a-InGaZnO₄ at a low density of 4.75 g/cm³, In atom (bonded to 5 O; 2.99 Å from the defect) at interstitial H (charge -1; as H on metal; nearest metals In at 1.7 Å, In at 3.0 Å, Ga at 3.2 Å, In at 3.3 Å and Zn at 3.6 Å) by DFT-r2SCAN (remark: not checked against measurements; a learned potential made the glass; usually not the lowest form at this charge; without the cell's charged background, about 0.2 eV higher per unit of positive charge; with the core hole its sign may differ) -> initial-state ΔBE(In 1s) vs. the In mean in the defect-free film -0.07 eV, initial-state indium 1s core-electron binding energy minus that of the same atom without the defect -0.16 eV